First-principles data

| Crystal | Space group | System | Functional | Remark | Defect formation enthalpy ΔH_f [eV] |
|---|---|---|---|---|---|
| hafnium zirconium titanium selenide Hf₂Zr₂TiSe₁₀ | P3m1 | neutral Zr_Hf center (site 1 of 2), 45-atom host supercell, chemical potentials taken from the elemental phases | LDA | doubtful: it includes the strain energy of another functional's geometry | -0.06 |
| GeNi₅PtSi₅ | Pm | neutral Vac_Ni center (site 1 of 5), 24-atom host supercell, chemical potentials taken from the elemental phases | PBEsol | - | 1.93 |
| ZnNi2Se4 | I41/amd | neutral Zn vacancy, 28-atom cell, from the pure elements | PBEsol | - | 0.99 |
| calcium palladium hydride Ca₂PdH₄ | I4/mmm | neutral Vac_Ca center, 35-atom host supercell, chemical potentials taken from the elemental phases | MACE-MPA-0 (machine-learned potential) | - | 4.49 |
| NbTi3O8 | Pmm2 | neutral Ti vacancy (site 3 of 3), 24-atom cell, from the pure elements | vdW-DF3-opt2 | doubtful: it includes the strain energy of another functional's geometry | 10.22 |
| Cs2RbK2CuSb2 | R-3m | neutral Cs-on-K antisite, 32-atom cell, from the pure elements | r2SCAN | - | 0.18 |
| intermetallic Sc₄Ru₃In | P4/mmm | neutral Vac_Sc center, 32-atom host supercell, chemical potentials taken from the elemental phases | HSE06 | doubtful: it includes the strain energy of another functional's geometry | 3.83 |
| scandium indium nitride Sc₄InN₃ | P6₃/mmc | neutral Scᵢ center, 48-atom host supercell, chemical potentials taken from the elemental phases | PBEsol | - | 2.58 |
| intermetallic MgAg₃Ga₃ | R3̄ | neutral Ag_Mg center, 28-atom host supercell, chemical potentials taken from the elemental phases | r2SCAN | - | 0.60 |
| C₃Si₂ | Cm | neutral Vac_C center (site 2 of 6), 50-atom host supercell, Si-rich regime | PET-OMat-S+D3(BJ) (machine-learned potential) | - | 3.27 |
| calcium gold indium germanide Ca₃AuIn₃Ge₂ | P31m | neutral Au_In center, 27-atom host supercell, chemical potentials taken from the elemental phases | r2SCAN | - | -0.10 |
| intermetallic V₃Cr₅ | P4/mmm | neutral Va_Cr center (next to 9 Cr and 5 V), 32-atom host supercell, Cr-rich regime | PBEsol | - | 3.47 |